First-principles data

Q: What does ωB97M-V//ωB97X-D3(BJ) give for the gas-phase dissociative ionization e⁻ + ZrCl4(OH2) → ZrCl4 + H2O⁺ + 2 e⁻ (remark: not checked against measurements)?
A: The thermochemical threshold energy at 0 K is 13.12 eV.

Task: estimate the RPBE//r2SCAN+rVV10 result for the reaction GeH3CH3(g) → GeH2CH3* + H* (dissociative adsorption) at the two atoms of one dimer (bare Si and bare Si) on Cl/Si(001)-(2×1), Cl-covered everywhere but the reaction site (2.36 nm² supercell) (remark: r2SCAN+rVV10 missed its lab check on barriers).
Answer: activation barrier (from the adsorbed state) 0.27 eV, transition-state energy (relative to the separated reactants) 0.09 eV and reverse barrier 1.88 eV

Q: What does DFT (r2SCAN) give for an O atom (bonded to 2 Ga and 1 Zn at 1.85 to 2.04 Å) in In-Ga-Zn oxide (amorphous, 1:2:1 metal atomic ratio) (quenched, defect-free, sample ID 4) (remark: such values missed their lab check; a learned potential made the glass)?
A: The quadrupole coupling C_Q of ¹⁷O is 4.46 MHz and the field-gradient asymmetry η is 0.89.

Q: What does ωB97M-V//ωB97X-D3(BJ) give for gaseous Fe(CO)3(NCMe) (name: (acetonitrile)tricarbonyliron) (remark: not checked against measurements; spin-contaminated)?
A: The vertical electron affinity is 0.17 eV.

Q: What does LAK on r2SCAN geometries give for an O atom (bonded to 3 In and 1 Zn at 2.02 to 2.31 Å) in In-Ga-Zn oxide (amorphous, 5:1:3 metal atomic ratio) (quenched, defect-free, sample ID 3) (remark: such values missed their lab check; a learned potential made the glass)?
A: The quadrupole coupling C_Q of ¹⁷O is 2.91 MHz.

Q: What does rev-vdW-DF2 give for a subsurface N interstitial in Al₃Sc(111) (Al/Sc termination) (most favorable subsurface site in the 2.15–4.3 Å depth range for the most weakly adsorbed atom at a coverage of 4.6 N atoms per nm² (4 per supercell), the rest left on the surface) (remark: this method missed its lab check on pure metals)?
A: The energy relative to N on the surface is 0.47 eV.

Task: estimate the DFT (PBEsol) result for a single Cu adatom on a pseudomorphic Cu bilayer on the Ir(111) surface (remark: the same calculation in r2SCAN+rVV10 missed its lab check on metal adatoms; the added element's arrangement is assumed).
Answer: adsorption energy from the free atom (negative if bound) -3.126 eV

Task: estimate the B2GP-PLYP-D3(BJ)//ωB97X-D3(BJ) result for gaseous Re(NMe2)⁺ (sextet, cation of: (dimethylamido)rhenium) (remark: a ground state's spin is unsure).
Answer: electronic energy of the quartet relative to the sextet 0.20 eV

Task: estimate the detailed balance with unit sticking on r2SCAN+rVV10//rev-vdW-DF2 result for adsorbed Br atom on Mo(321) (remark: the same calculation in rev-vdW-DF2 missed its lab check on binding energies).
Answer: log10 of the desorption rate constant in s⁻¹ (200 °C) -33.1, log10 of the desorption rate constant in s⁻¹ (300 °C) -24.8 and log10 of the desorption rate constant in s⁻¹ (400 °C) -19.1

Q: What does PW6B95-D3(BJ)//ωB97X-D3(BJ) give for the oxidative addition reaction RhCl(CO) + HI → RhHClI(CO) in the gas phase (remark: the same calculation in ωB97M-V missed its lab check on activation energies; part of the path wasn't followed, so the barrier may be higher)?
A: The transition-state enthalpy at 298 K (relative to the separated reactants, triplet path) is -20.5 kJ/mol.

Task: estimate the DFT (r2SCAN) result for wurtzite ZnO with Mg on 16.7% of the cation sites ((0001) film at +1% biaxial strain, one quasi-random Zn40Mg8O48 cell, single domain) (remark: the same calculation in r2SCAN+rVV10 missed its lab check).
Answer: piezoelectric constant d33,f of a clamped film (along its normal) 7.87 pm/V

Task: estimate the ωB97M-V//ωB97X-D3(BJ) result for gaseous Zn(iPr-amd) (name: (N,N'-diisopropylacetamidinato)zinc) (remark: not checked against measurements).
Answer: adiabatic electron affinity 1.00 eV

Q: What does r2SCAN + spin-orbit coupling + Boltzmann transport with a constant mean free path give for monoclinic Nb₂Se [C2/m] (relaxed using the r2SCAN functional, b the shortest axis and a the longest) (remark: the same calculation in r2SCAN missed its lab check)?
A: The apparent carrier density from the size of the mean Hall coefficient at 295 K is 0.945 ×10²² cm⁻³ and the Hall mobility at 295 K per nm of mean free path is 2.47 cm²/(V s).

Q: What does CCSD(T)//ωB97X-D3(BJ) give for the gas-phase ion-pair formation e⁻ + PH2(NEtMe) → PH(NEtMe)⁺ + H⁻ + e⁻ (remark: not checked against measurements)?
A: The thermochemical threshold energy at 0 K is 8.93 eV.

Task: estimate the HSE06 on r2SCAN geometries result for a Zn atom (with a share of the trapped electrons; neighbours O at 1.97, 1.98 and 2.09 Å; nearest metal In at 2.58 Å; 1.84 Å from the defect) at an O vacancy (charge 0; the missing O was bonded to 2 In and 2 Zn; nearest metals In at 1.7 Å, Zn at 1.8 Å, In at 2.4 Å, Ga at 3.0 Å and Zn at 3.5 Å) in InGaZnO₄ (amorphous) (remark: such values missed their lab check; a learned potential made the glass; includes a lasting rearrangement of the glass).
Answer: quadrupole coupling C_Q of ⁶⁷Zn 13.8 MHz and field-gradient asymmetry η 0.82

Task: estimate the RPBE-D3//r2SCAN+rVV10 result for ClF3 adsorbed on fluorinated wurtzite ZnO(10-10), with 11.9 F per nm² (coverage 0.75 per nm², reacted: split into F2Cl (on O and Zn) and F (on Zn), 1 Cl-F bond opened) (remark: not checked against measurements; the surface is metastable, as it has a lower form; other products may be lower).
Answer: reactive adsorption energy from the gas (negative if exothermic) -0.63 eV